Calculated properties

| Crystal | Symmetry | System | Functional | Remark | Result |
|---|---|---|---|---|---|
| NiSnSb | Pmn21 | (100) surface, 10.3 Å film | DFT-LDA | - | D(E) averaged from about 0.2 eV below to about 0.2 eV above EF 0.564 states/eV per atom |
| monoclinic Ni4ZrHf2Si4 | C2/m | neutral vacancy on the Si sublattice (6-fold site), 33-atom supercell, elemental reference states | SevenNet-0 (machine-learned potential) | doubtful: a label or description may not fit the structure that was computed | E_form 2.58 eV |
| monoclinic MoO2Cl2 | Cc | neutral vacancy on the Cl sublattice (site 2 of 2), periodic cell with 30 atoms | r2SCAN+rVV10 | - | total magnetic moment per cell 1 Bohr magnetons |
| triclinic GaZn3Sr3 (110) surface | P-1 | 8.4 Å thick layer | rev-vdW-DF2 | - | E_vac − EF 2.62 eV |
| orthorhombic Zn2CdMg2Se5 | Imm2 | substitutional Sb on the Se site (next to 3 Mg and 1 Zn), x_Sb = 10% | mBEEF | doubtful: the moment doesn't fit the electron count, so bands are partly filled on this k-mesh | total magnetic moment per cell 0.778 Bohr magnetons; largest atomic spin magnetic moment 0.211 Bohr magnetons |
| hexagonal Bi5TiLa3 | P63/mcm | substitutional Ca on the La site, substituted fraction x = 1/12 | r2SCAN meta-GGA | - | lattice parameter along the a axis 9.785 Å; c-axis lattice parameter 6.524 Å; ⟨dNN⟩ (dopant site, 13-fold coordination) 3.613 Å; lattice volume change on a per-atom basis -0.212 % |
| tetragonal AlPd6Y | P4/mmm | - | N12 | - | D(E) averaged from about 0.4 eV below to about 0.4 eV above EF 0.655 states/eV per atom |
| orthorhombic Pd3Se (100) surface | Cmcm | 11.5 Å thick layer | r2SCAN meta-GGA | - | E_vac − EF 4.20 eV |
| BaCa3Pd | - | (10-10) film, about 14 Å thick (on the ordered crystal's own axes), with Eu for the outermost Ba | HSE06 hybrid DFT | - | E_vac − EF 2.74 eV |
| tetragonal RuBa2N2 | I4/mmm | neutral Ru self-interstitial, periodic cell with 25 atoms | DFT (PBEsol) | doubtful: the moment doesn't fit the electron count, so bands are partly filled on this k-mesh | total magnetic moment per cell 1.135 Bohr magnetons; largest atomic spin magnetic moment 0.235 Bohr magnetons |
| monoclinic ZnPd7Sb2As2 | C2/m | substitutional In on the Zn site, substituted fraction x = 1/4 | HSE06 hybrid DFT | - | D(E) averaged from about 0.4 eV below to about 0.4 eV above EF 0.325 states/eV per atom |
| orthorhombic Si5C7 | Pmm2 | substitutional As on the Si site (site 4 of 5), substituted fraction x = 1/20 | r2SCAN meta-GGA | - | substitution energy E_sub 3.30 eV |